DFT results

Ta2W6CoAl (P4/mmm); DFT (r2SCAN); calculated density: 16.39 g cm⁻³; decomposition energy ΔE_d (compound minus competing phases): 222 meV/atom; cohesive energy: 7.17 eV/atom; electronic density of states at the Fermi level N(E_F): 0.87 per eV per atom
K5AgP2 (P63/mmc); DFT (r2SCAN); calculated density: 2.32 g cm⁻³; decomposition energy ΔE_d (compound minus competing phases): -3 meV/atom; cohesive energy: 2.14 eV/atom
NaGa5S8 (P-42m); r²SCAN+rVV10; calculated density: 3.29 g cm⁻³; decomposition energy ΔE_d (compound minus competing phases): 23 meV/atom; cohesive energy: 3.82 eV/atom
Sc6Hf3C8 (P-31m); DFT (r2SCAN); calculated density: 6.45 g cm⁻³; decomposition energy ΔE_d (compound minus competing phases): 103 meV/atom; cohesive energy: 6.82 eV/atom; electronic density of states at the Fermi level N(E_F): 0.56 per eV per atom
CdBeS2 (P4_12_12); r²SCAN+rVV10; calculated density: 3.93 g cm⁻³; decomposition energy ΔE_d (compound minus competing phases): 80 meV/atom; cohesive energy: 3.77 eV/atom
Ge3Nb8SiTe16 (P-1); r²SCAN+rVV10; calculated density: 6.79 g cm⁻³; decomposition energy ΔE_d (compound minus competing phases): 3 meV/atom; cohesive energy: 4.52 eV/atom
RbCa3FeNb3O13 (P21); DFT (r2SCAN); calculated density: 4.49 g cm⁻³; cohesive energy: 6.10 eV/atom
Cd3GeAs2S2 (P-4m2); DFT (r2SCAN); calculated density: 5.10 g cm⁻³; decomposition energy ΔE_d (compound minus competing phases): 45 meV/atom; cohesive energy: 2.77 eV/atom; electronic density of states at the Fermi level N(E_F): 0.02 per eV per atom
rock-salt SrTe (Fm-3m); r²SCAN+rVV10; calculated density: 4.83 g cm⁻³; decomposition energy ΔE_d (compound minus competing phases): -338 meV/atom; cohesive energy: 4.26 eV/atom; vs experiment: density 4.83 g/cm³ (rock-salt), cohesive energy 165 kcal/mol, or 3.58 eV per atom
Cs2Ba4Sc20Hf2Ge6N17 (I4/mmm); DFT (r2SCAN); calculated density: 5.03 g cm⁻³; cohesive energy: 5.67 eV/atom; electronic density of states at the Fermi level N(E_F): 0.134 per eV per atom
CmZn15GaGe15As24P8 (P1); DFT (r2SCAN); calculated density: 5.21 g cm⁻³; cohesive energy: 3.11 eV/atom
Sb2AsSe (Cm); r²SCAN+D4; calculated density: 6.31 g cm⁻³; decomposition energy ΔE_d (compound minus competing phases): 122 meV/atom; electronic density of states at the Fermi level N(E_F): 0.32 per eV per atom